According to r2SCAN meta-GGA, an O atom (neighbours Zn at 2.00 Å (which has 4 O), In at 2.10 Å (6 O), In at 2.12 Å (5 O); 3.22 Å from the defect) at an O vacancy holding one H (charge +1; as H on metal; the missing O was bonded to 3 In and 1 Zn; nearest metals In at 2.1 Å, In at 2.2 Å, In at 2.6 Å, Zn at 3.3 Å and In at 3.4 Å) in amorphous In-Zn oxide (In:Zn = 5:1) (remark: such values missed their lab check; a learned potential made the glass) has a ¹⁷O C_Q of 4.72 MHz and an electric field gradient asymmetry parameter of 0.54. At the HSE06 on r2SCAN geometries level, an O atom (bonded to 2 Ga and 2 Zn; to 2 Ga and 1 Zn without the defect; 2.33 Å from the defect) at an O vacancy holding one H (charge +1; as H on metal; the missing O was bonded to 1 Ga and 3 Zn; nearest metals Ga at 1.8 Å, Zn at 2.0 Å, Zn at 2.5 Å, Zn at 2.7 Å and Ga at 3.2 Å) in amorphous GaZnO_x (Ga/Zn = 1/5) (remark: such values missed their lab check; a learned potential made the glass) shows a ¹⁷O C_Q of -3.94 MHz. At the HSE06 on r2SCAN geometries level, an O atom (bonded to 1 In, 1 Ga and 2 Zn; 3.38 Å from the defect) at an O vacancy (charge +2; the missing O was bonded to 2 In and 1 Ga; nearest metals Ga at 2.0 Å, In at 2.4 Å, In at 2.4 Å, Zn at 3.1 Å and Ga at 3.3 Å) in In-Ga-Zn oxide (amorphous, 2:1:2 metal atomic ratio) (remark: such values missed their lab check; a learned potential made the glass) shows a ¹⁷O C_Q of 3.09 MHz. At the HSE06 on r2SCAN geometries level, an O atom (bonded to 2 In and 2 Ga; 2.54 Å from the defect) at an O vacancy holding one H (charge -1; as H on metal; the missing O was bonded to 2 In and 2 Ga; nearest metals In at 1.6 Å, In at 2.0 Å, Ga at 2.2 Å, Ga at 3.0 Å and Ga at 3.3 Å) in amorphous In-Ga oxide (In:Ga = 2:1) (remark: such values missed their lab check; a learned potential made the glass; it may ionize in a larger cell; metals trap two of the electrons, and in HSE06 such forms are almost never as stable as charge +1; includes a lasting rearrangement of the glass) shows a ¹⁷O C_Q of 1.22 MHz. According to HSE06 on r2SCAN geometries, an O atom (bonded to 2 Ga and 1 Zn; 2.63 Å from the defect) at an O vacancy with one H 4.6 Å away (charge +1; as H on metal; the missing O was bonded to 1 In and 3 Zn; the metals nearest to the vacant site are Zn at 1.9 Å, Zn at 2.3 Å, In at 2.6 Å, Zn at 2.9 Å and Ga at 3.2 Å) in melt-quenched amorphous InGaZnO4 (quench rate 270 K/ps) (remark: such values missed their lab check; a learned potential made the glass; includes a lasting rearrangement of the glass) has a ¹⁷O C_Q of 6.10 MHz. According to HSE06 on r2SCAN geometries, an O atom (bonded to 2 In and 2 Zn; 3.98 Å from the defect) at an O vacancy holding one H (charge -1; as H on metal; the missing O was bonded to 1 In, 2 Ga and 1 Zn; nearest metals In at 1.6 Å, Ga at 2.0 Å, Ga at 2.1 Å, Zn at 2.7 Å and Ga at 3.5 Å) in In-Ga-Zn oxide (amorphous, 2:3:1 metal atomic ratio) (remark: such values missed their lab check; a learned potential made the glass; it may ionize in a larger cell; metals trap two of the electrons, and in HSE06 such forms are almost never as stable as charge +1) has a ¹⁷O C_Q of 1.20 MHz. At the HSE06 on r2SCAN geometries level, an O atom (bonded to 1 In and 2 Ga; 3.10 Å from the defect) at interstitial H (charge -1; as a hydroxyl; nearest metals Ga at 2.2 Å, Ga at 2.4 Å, In at 2.7 Å, In at 3.0 Å and Ga at 3.2 Å) in amorphous InGaO_x (In/Ga = 1/5) (remark: such values missed their lab check; a learned potential made the glass; metals trap two of the electrons, and in HSE06 such forms are almost never as stable as charge +1; includes a lasting rearrangement of the glass) shows a ¹⁷O C_Q of 6.12 MHz. According to r2SCAN meta-GGA, an O atom (bonded to 2 Ga and 1 Zn; 2.89 Å from the defect) at interstitial H (charge -1; as a hydroxyl; nearest metals Ga at 2.4 Å, Ga at 2.4 Å, Ga at 2.6 Å, Ga at 2.9 Å and Ga at 3.0 Å) in amorphous GaZnO_x (Ga/Zn = 2/1) (remark: such values missed their lab check; a learned potential made the glass; metals trap two of the electrons; includes a lasting rearrangement of the glass) has a ¹⁷O C_Q of 4.18 MHz and an electric field gradient asymmetry parameter of 0.30. At the r2SCAN meta-GGA level, an O atom (bonded to 1 Ga and 2 Zn; 3.81 Å from the defect) at an O vacancy holding two H (charge 0; as two H on metals; the missing O was bonded to 1 Ga and 3 Zn; nearest metals Ga at 1.8 Å, Zn at 2.1 Å, Zn at 2.2 Å, Zn at 3.1 Å and Zn at 3.2 Å) in amorphous GaZnO_x (Ga/Zn = 1/2) (remark: such values missed their lab check; a learned potential made the glass; includes a lasting rearrangement of the glass) shows a ¹⁷O C_Q of 4.22 MHz and an electric field gradient asymmetry parameter of 0.87. According to LAK on r2SCAN geometries, an O atom (bonded to 4 Zn; 3.65 Å from the defect) at interstitial H (charge -1; as H on metal; nearest metals Zn at 1.7 Å, Zn at 1.7 Å, Zn at 1.7 Å, Zn at 3.3 Å and Zn at 3.4 Å) in amorphous InZnO_x (In/Zn = 1/5) (remark: such values missed their lab check; a learned potential made the glass; usually not the lowest form at this charge) has a ¹⁷O C_Q of 3.24 MHz. According to HSE06 on r2SCAN geometries, an O atom (bonded to 2 In, 1 Ga and 1 Zn; 3.68 Å from the defect) at an O vacancy holding two H (charge +2; as one H on metal and a hydroxyl; the missing O was bonded to 2 In and 2 Ga; nearest metals Ga at 1.7 Å, In at 2.3 Å, In at 2.4 Å, Ga at 2.6 Å and In at 3.5 Å) in amorphous In-Ga-Zn oxide (In:Ga:Zn = 3:2:1) (remark: such values missed their lab check; a learned potential made the glass) has a ¹⁷O C_Q of -2.26 MHz. At the LAK on r2SCAN geometries level, an O atom (bonded to 2 Ga and 1 Zn; 3.02 Å from the defect) (the lower in coupling of 2 such) at an O vacancy holding two H (charge 0; as two H on metals; the missing O was bonded to 2 Ga and 1 Zn; nearest metals Ga at 1.8 Å, Ga at 2.1 Å, Zn at 2.1 Å, Ga at 3.5 Å and Zn at 3.7 Å) in amorphous Ga-Zn oxide (Ga:Zn = 1:1) (remark: such values missed their lab check; a learned potential made the glass) shows a ¹⁷O C_Q of 4.11 MHz. At the r2SCAN meta-GGA level, an O atom (bonded to 3 In and 1 Ga; 3.11 Å from the defect) at an O vacancy (charge 0; the missing O was bonded to 1 In and 2 Ga; nearest metals In at 1.5 Å, Ga at 1.6 Å, Ga at 2.4 Å, Zn at 2.7 Å and In at 3.4 Å) in amorphous In-Ga-Zn oxide (In:Ga:Zn = 3:1:1) (remark: such values missed their lab check; a learned potential made the glass) shows a ¹⁷O C_Q of 3.66 MHz and an electric field gradient asymmetry parameter of 0.54. According to LAK on r2SCAN geometries, an O atom (bonded to 3 In and 1 Zn; 2.67 Å from the defect) at interstitial H (charge -1; as H on metal; nearest metals In at 1.8 Å, Zn at 2.2 Å, Zn at 2.5 Å, In at 2.7 Å and In at 3.0 Å) in amorphous InZnO_x (In/Zn = 2/1) (remark: such values missed their lab check; a learned potential made the glass; usually not the lowest form at this charge; includes a lasting rearrangement of the glass) has a ¹⁷O C_Q of 2.50 MHz. At the LAK on r2SCAN geometries level, an O atom (bonded to 1 In, 2 Ga and 1 Zn; to 1 In and 2 Ga without the defect; 3.36 Å from the defect) at an O vacancy (charge +2; the missing O was bonded to 3 Ga; nearest metals Ga at 1.9 Å, Ga at 2.1 Å, Ga at 2.4 Å, Ga at 3.3 Å and Ga at 3.3 Å) in In-Ga-Zn oxide (amorphous, 1:3:2 metal atomic ratio) (remark: such values missed their lab check; a learned potential made the glass; includes a lasting rearrangement of the glass) shows a ¹⁷O C_Q of 1.99 MHz. At the r2SCAN meta-GGA level, an O atom (bonded to 1 In and 2 Ga at 1.84 to 2.07 Å) in amorphous InGaO_x (In/Ga = 1/1) (defect-free, quenched sample 8) (remark: such values missed their lab check; a learned potential made the glass) shows a ¹⁷O C_Q of 6.01 MHz and an electric field gradient asymmetry parameter of 0.21. At the LAK on r2SCAN geometries level, an O atom (bonded to 2 In and 2 Zn; 3.36 Å from the defect) at an O vacancy with one H 3.7 Å away (charge +1; as H on metal; the missing O was bonded to 3 In and 1 Zn; the metals nearest to the vacant site are Zn at 1.6 Å, In at 2.1 Å, In at 2.6 Å, Zn at 3.0 Å and In at 3.0 Å) in In-Ga-Zn oxide (amorphous, 5:1:3 metal atomic ratio) (remark: such values missed their lab check; a learned potential made the glass) shows a ¹⁷O C_Q of 1.27 MHz. At the r2SCAN meta-GGA level, an O atom (bonded to 1 In and 2 Ga; 2.78 Å from the defect) at interstitial H (charge +1; as a hydroxyl; nearest metals Ga at 2.4 Å, Ga at 2.5 Å, In at 2.5 Å, Ga at 2.6 Å and In at 2.8 Å) in amorphous In-Ga oxide (In:Ga = 1:2) (remark: such values missed their lab check; a learned potential made the glass) shows a ¹⁷O C_Q of 5.85 MHz and an electric field gradient asymmetry parameter of 0.40. At the LAK on r2SCAN geometries level, an O atom (neighbours Ga at 1.87 Å (which has 4 O), Ga at 1.91 Å (3 O), Ga at 1.95 Å (5 O); 3.55 Å from the defect) at an O vacancy (charge 0; the missing O was bonded to 4 Ga; nearest metals Ga at 2.0 Å, Ga at 2.1 Å, Ga at 2.3 Å, Ga at 2.3 Å and Ga at 3.1 Å) in amorphous Ga2O3 (a-Ga2O3) (remark: such values missed their lab check; a learned potential made the glass) shows a ¹⁷O C_Q of 5.11 MHz and an electric field gradient asymmetry parameter of 0.59. According to HSE06 on r2SCAN geometries, an O atom (bonded to 3 Ga and 1 Zn at 1.94 to 2.06 Å) in In-Ga-Zn oxide (amorphous, 1:2:1 metal atomic ratio) (defect-free, quenched sample 8) (remark: such values missed their lab check; a learned potential made the glass) has a ¹⁷O C_Q of 3.05 MHz. According to HSE06 on r2SCAN geometries, an O atom (bonded to 4 Zn; 3.82 Å from the defect) at interstitial H (charge -1; as a hydroxyl; nearest metals Zn at 2.5 Å, Ga at 2.7 Å, Zn at 2.7 Å, In at 2.9 Å and In at 2.9 Å) in amorphous In-Ga-Zn oxide (In:Ga:Zn = 2:1:3) (remark: such values missed their lab check; a learned potential made the glass; it may ionize in a larger cell; metals trap two of the electrons, and in HSE06 such forms are almost never as stable as charge +1; includes a lasting rearrangement of the glass) has a ¹⁷O C_Q of -1.44 MHz. At the LAK on r2SCAN geometries level, an O atom (bonded to 4 Zn; 3.42 Å from the defect) at interstitial H (charge +1; as a hydroxyl; nearest metals Zn at 2.3 Å, Zn at 2.4 Å, Zn at 2.5 Å, In at 2.6 Å and Zn at 2.7 Å) in amorphous InZnO_x (In/Zn = 1/2) (remark: such values missed their lab check; a learned potential made the glass; includes a lasting rearrangement of the glass) shows a ¹⁷O C_Q of 2.05 MHz. According to r2SCAN meta-GGA, an O atom (bonded to 2 In and 1 Ga at 1.86 to 2.14 Å) in amorphous InGaO_x (In/Ga = 3/1) (defect-free, quenched sample 8) (remark: such values missed their lab check; a learned potential made the glass) has a ¹⁷O C_Q of 5.07 MHz and an electric field gradient asymmetry parameter of 0.66. At the LAK on r2SCAN geometries level, an O atom (neighbours In at 2.13 Å (which has 6 O), In at 2.17 Å (6 O), In at 2.21 Å (5 O), In at 2.31 Å (6 O); 2.37 Å from the defect) at an O vacancy holding one H (charge +1; as H on metal; the missing O was bonded to 4 In; nearest metals In at 2.0 Å, In at 2.4 Å, In at 2.5 Å, In at 2.6 Å and In at 3.4 Å) in amorphous In2O3 (a-In2O3) (remark: such values missed their lab check; a learned potential made the glass) shows a ¹⁷O C_Q of 0.98 MHz and an electric field gradient asymmetry parameter of 0.28.